Calculated properties

formula, symmetry, system, theory, total energy with respect to the R3m structure [meV atom⁻¹]
2H-SiC, P63mc, started as wurtzite, PBEsol, 2.99